Computed values

PBEsol run on Al2YCNO (space group R-3m) (remark: without LO-TO splitting) finished: highest zone-center phonon frequency = 759 cm-1
HSE06 run on GaY3O6 (space group Cmc21), under an applied pressure of 4 GPa (remark: without LO-TO splitting) finished: highest zone-center phonon frequency = 698 cm-1
r2SCAN run on AgCo2La (space group P4/mmm) (remark: without LO-TO splitting) finished: highest zone-center phonon frequency = 194 cm-1
PET-MAD-S 1.6 (machine-learned potential) run on Mo2TiZrSi2 (space group P4mm) (remark: without LO-TO splitting) finished: highest zone-center phonon frequency = 387 cm-1
MACE-MPA-0 (machine-learned potential) run on Mo2Nb3TiC3 (space group P3m1) (remark: without LO-TO splitting) finished: highest zone-center phonon frequency = 541 cm-1
r2SCAN run on BaIrF6 (space group R-3m), -1.5% biaxial strain in the (11-20) plane (remark: doubtful: the cells may be in different spin or electronic states, so their differences needn't come from the stated change; without LO-TO splitting) finished: highest zone-center phonon frequency = 627 cm-1
r2SCAN run on Ag3CdAu2Pd6 (space group I4mm) (remark: without LO-TO splitting) finished: highest zone-center phonon frequency = 192 cm-1
rVV10 run on Mo3S4SeTe (space group Cm), at 2 GPa (remark: without LO-TO splitting) finished: highest zone-center phonon frequency = 418 cm-1